Computed values

r2SCAN+rVV10 predicts that a gain peak (mostly the bend of OH bonded to Hf and Si) in the infrared difference spectrum (after less before, reacting groups only, field normal to the surface, 20 cm-1 line width) of the step O-HfBr3* + H2S → O-HfBr2(SH)* + HBr (earlier: HfBr4 binds at O-H and loses Br as HBr) on Q³ α-cristobalite SiO2(101) surface (4.9 SiOH nm⁻²) (1.6 nm² supercell) (remark: not checked against measurements; the product may have lower forms) has an increase in infrared intensity per cell (equivalent single line of the same height) of 140 km/mol.